First-principles data

Formula; Space group; Case; Method; Remark; Highest optical phonon frequency at Γ [cm^-1]
Ti2V2C3; R-3m; -; PET-OMat-S (machine-learned potential); without LO-TO splitting; 677
Mg7SnO8; R-3m; -; MACE-MPA-0 (machine-learned potential); without LO-TO splitting; 604
Hf2CSb; P63/mmc; -; HSE; without LO-TO splitting; 579
Ba2PtPdSi4; Amm2; -; MACE-MPA-0 (machine-learned potential); without LO-TO splitting; 289
ordered Cd0.8Zn0.2S0.8Se0.2; R3m; -; SevenNet-0 (machine-learned potential); without LO-TO splitting; 285
WNi3AlGa; P4mm; -; PET-OMat-S (machine-learned potential); without LO-TO splitting; 308
B2 W0.5Mo0.5; -; (001) biaxial strain, ε∥ = +2%, ε⊥ = 0; SevenNet-0 (machine-learned potential); without LO-TO splitting; 67
Ti4MnMoNi2; P4/mmm; -; SevenNet-l3i5 (machine-learned potential); without LO-TO splitting; 258
wolframite-type iron(III) vanadate; -; -; SevenNet-l3i5 (machine-learned potential); without LO-TO splitting; 753
ordered Mg0.4Zn0.6S0.8Se0.2; I-4m2; -; GGA-PBEsol; without LO-TO splitting; 396
MgZnSeTe; R3m; -; WC; without LO-TO splitting; 306
Ba4AsS3; Pm-3m; -; GGA-PBEsol; without LO-TO splitting; 167
L12 TiPd3; Pm-3m; under biaxial strain of +1.2% in the (111) plane; MEAM (force field); without LO-TO splitting; 263
Ba2ScNbO6; Amm2; -1.5% biaxial strain in the (010) plane; GGA-PBEsol; without LO-TO splitting; 774
C28H20F4N6; P21/m; -; r2SCAN+D3(BJ); "doubtful: the cell isn't fully relaxed; without LO-TO splitting"; 3518
Mg4Bi2N; I4/mmm; -; GGA-PBEsol; without LO-TO splitting; 472